Simulation summary

Q: What does r2SCAN+rVV10 give for Na2AgHgCl5 [Cmc21]?
A: The average partial charge on sodium by Bader partitioning is 0.89 e, the average partial charge on silver by Bader partitioning is 0.60 e, the average partial charge on mercury by Bader partitioning is 0.92 e and the average partial charge on chlorine by Bader partitioning is -0.66 e.

Q: What does r2SCAN+rVV10 give for MnP2S6 [R3]?
A: The local magnetic moment on Mn is 3.11 μ_B.

Q: What does r2SCAN+SOC give for Mg2VPt9 [P4/mmm]?
A: The orbital contribution to the V magnetic moment with spins oriented along the c axis is 0.041 μ_B and the orbital magnetic moment of vanadium with spins along the a axis is 0.062 μ_B.

Q: What does r2SCAN give for KBePO4 [Pna21]?
A: The average partial charge on potassium by Bader partitioning is 0.89 e, the average partial charge on beryllium by Bader partitioning is 1.77 e, the average partial charge on phosphorus by Bader partitioning is 3.90 e and the average partial charge on oxygen by Bader partitioning is -1.64 e.